First-principles data

- tetragonal IrSn4 [P4/nbm]: GGA-PBEsol (remark: without LO-TO splitting) highest zone-center phonon 164 cm⁻¹
- tetragonal NiAgCu5 [I4mm]: EAM (force field) (remark: without LO-TO splitting) highest zone-center phonon 265 cm⁻¹
- monoclinic Ni4CuSn [C2/m]: MACE-MPA-0 (machine-learned potential) (remark: without LO-TO splitting) highest zone-center phonon 239 cm⁻¹
- monoclinic RuBiO4 [P21/c]: MACE-MPA-0 (machine-learned potential) (remark: without LO-TO splitting) highest zone-center phonon 600 cm⁻¹
- tetragonal V2MoAu [P4/mmm]: GGA-PBEsol (remark: without LO-TO splitting) highest zone-center phonon 281 cm⁻¹
- tetragonal V2NbTa2C5 [I4/mmm]: PET-OMat-S (machine-learned potential) (remark: without LO-TO splitting) highest zone-center phonon 710 cm⁻¹
- Ca3Ag2Zn [Cmmm]: GGA-PBEsol (remark: without LO-TO splitting) highest zone-center phonon 183 cm⁻¹
- tetragonal NaTaN2 [I-42d]: PET-MAD-S 1.6 (machine-learned potential) (remark: without LO-TO splitting) highest zone-center phonon 883 cm⁻¹